Calculated properties

## beta-Ga2O3, nearest-neighbor Sn_Ga–O_i pair, charge -1, O position with CN 3 and d(O–Ga) = 1.84–1.94 Å, plus Ga position with CN 6 and d(Ga–O) = 1.94–2.07 Å
r²SCAN results
remark: such values missed their lab check, which had only other elements
initial-state Ga 2p BE shift vs. pristine bulk (one atom, 1.9 Å from defect center): -0.48 eV
initial-state Ga 2p BE shift vs. pristine bulk (one atom, 2.5 Å from defect center): -0.22 eV
initial-state Ga 2p BE shift vs. pristine bulk (one atom, 2.9 Å from defect center): -0.66 eV
initial-state Ga 2p BE shift vs. pristine bulk (one atom, 3.1 Å from defect center): -0.41 eV

## GaAs, Ge_As defect, q = -1
r²SCAN results
remark: such values missed their lab check, which had only other elements; one k-point can split like atoms by about 0.3 eV
initial-state contribution to the Ga 2p XPS binding-energy shift from the pristine crystal, averaged over 4 atoms 2.4 Å from the defect centre: -0.65 eV

## GaN, nearest-neighbor N_i–N_i pair, q = +2
r²SCAN results
remark: such values missed their lab check, which had only other elements
initial-state Ga 2p BE shift vs. pristine bulk (one atom, 2.1 Å from defect center): 1.49 eV
initial-state Ga 2p BE shift vs. pristine bulk (one atom, 2.4 Å from defect center): 1.26 eV
initial-state contribution to the Ga 2p XPS binding-energy shift from the pristine crystal, averaged over 2 atoms 2.8 Å from the defect centre: 1.04 eV
initial-state contribution to the Ga 2p XPS binding-energy shift from the pristine crystal, averaged over 2 atoms 3.2 Å from the defect centre: 0.96 eV
initial-state Ga 2p BE shift vs. pristine bulk (one atom, 3.5 Å from defect center): 1.04 eV

## monoclinic InGaZnO4 (space group P2/m), Mg_Zn defect, row-ordered Ga/Zn, charge state 0
r²SCAN results
remark: such values missed their lab check, which had only other elements
initial-state contribution to the Ga 2p XPS binding-energy shift from the pristine crystal, averaged over 2 atoms 3.1 Å from the defect centre: 0.05 eV
initial-state Zn 2p BE shift vs. pristine bulk (one atom, 3.2 Å from defect center): 0.05 eV
initial-state contribution to the Zn 2p XPS binding-energy shift from the pristine crystal, averaged over 2 atoms 3.3 Å from the defect centre: 0.00 eV
initial-state contribution to the Ga 2p XPS binding-energy shift from the pristine crystal, averaged over 4 atoms 3.3 Å from the defect centre: -0.02 eV
initial-state In 3d BE shift vs. pristine bulk (one atom, 3.6 Å from defect center): -0.01 eV